- freestanding (001)-oriented monoclinic Hf$_{0.5}$Zr$_{0.5}$O$_{2}$ (P21/c) thin film with a thickness of 6 cation layers, layer-ordered Hf/Zr, (2×1) surface cell, no adsorbates, 1 Zn on Hf sites with 1 O vacancy per 53 Å² cell, dopants in the middle layers: r2SCAN+rVV10 (remark: not checked against measurements; the k-mesh can miss a band edge) ionization energy of the face with the higher pre-doping vacuum level 8.09 eV, surface ionization energy, face with the lower undoped-film vacuum level 7.34 eV, χ, face with the higher vacuum level pre-doping 4.06 eV, EA of the face with the lower vacuum level before doping 3.32 eV, calculated bandgap (counting any surface states) 4.0 eV
- NH$_{2}$OH + SiH(SiH$_{3}$)(OSiH$_{3}$)$_{2}$ reaction yielding SiH(ONH$_{2}$)(OSiH$_{3}$)$_{2}$ + SiH$_{4}$ in water, solutes in molecular (undissociated) form, 1 M in pure water, implicit solvation only: DLPNO-CCSD(T)/CBS//B3LYP-D4 plus ωB97M-V/SMD solvation (remark: checked against only a few measurements) Gibbs free energy of reaction at 25 °C -116.9 kJ/mol
- rhombohedral perovskite LaAlO$_{3}$, Mn dopant on an Al site ($\mathrm{Mn_{Al}}$), total spin moment of 3 μB in the +1 charge state and 4 μB in the 0 charge state: DFT (r2SCAN) (remark: a lower electronic state was found; such barriers missed their lab check, and real ones can be far lower) Marcus activation energy for electron capture by the defect in charge state +1 0.10 eV, hole capture barrier E$_{b}$ (classical, CCD, initial charge state q = 0) 0.36 eV, Marcus barrier for valence-band hole capture by the 0 charge state 0.26 eV
- gaseous WCl, name: tungsten monochloride: binary-encounter-Bethe (BEB) theory on Hartree-Fock orbitals with an ωB97M-V threshold (remark: not checked against measurements; its ionization threshold is unsure) total ionization cross section at an incident electron energy of 10 eV 0.499 Å², total ionization cross section at an incident electron energy of 12 eV 1.31 Å²
- baddeleyite-type HfO$_{2}$, In–Zr complex ($\mathrm{In_{Hf}}$–$\mathrm{Zr_{Hf}}$), charge +1, spin 1, about C1 symmetry, nucleus: O with 1 Zr at 2.15 Å, 1 In at 2.20 Å and 1 Hf at 2.28 Å, with the most spin: PBEsol on HSE06 geometries isotropic ¹⁷O hyperfine constant A$_{iso}$ -9.75 MHz, anisotropic part b of the ¹⁷O hyperfine interaction (A∥ = a$_{iso}$ + 2b) -32.7 MHz, e²qQ/h for ¹⁷O -6.14 MHz, Voronoi spin population of the atom 0.507 electrons
- amorphous InGaZnO$_{4}$ surface model (OH coverage = 6.9 nm⁻²), band of the W-O stretch of O bonded to Ga and W (mixed with the Ga-O stretch of O bonded to Ga and W; one mode per cell) at the reacting site after the step O-WF5* + H2O → O-WF4(OH)* + HF (earlier: WF6 binds at O-H and loses F as HF), simulation cell of 1.2 nm²: rev-vdW-DF2 (remark: not checked against measurements; one small patch, and a learned potential made the glass; the product may have lower forms) absolute IR intensity A per cell (E-field perpendicular to the surface) 30 km/mol
- HfSiO4 (I41/amd), F on O's site next to a vacancy of Hf, charge 0, spin 1/2, about C1 symmetry, nucleus: O with 1 Si at 1.69 Å and 1 Hf at 2.39 Å, with the most spin: hybrid DFT (HSE06) (remark: this charge is never the stable one) isotropic ¹⁷O hyperfine constant A$_{iso}$ -40.0 MHz, anisotropic part b of the ¹⁷O hyperfine interaction (A∥ = a$_{iso}$ + 2b) -131 MHz, e²qQ/h for ¹⁷O -14.9 MHz, nuclear quadrupole coupling asymmetry η 0.31, Voronoi spin population of the atom 0.894 electrons, local s-channel spin population (PAW-sphere projection) 0.011 electrons
- Hf$_{0.25}$Zr$_{0.75}$O$_{2}$:Y (6.25 cat%) in the monoclinic P21/c phase with compensating V_O on 1.56% of sites, relaxed lattice parameters and positions (zero stress), one Zr$_{23}$Hf$_{7}$Y$_{2}$O$_{63}$ SQS, no configurational averaging: DFT (r2SCAN) (remark: not checked against measurements) mean electronic dielectric constant 4.69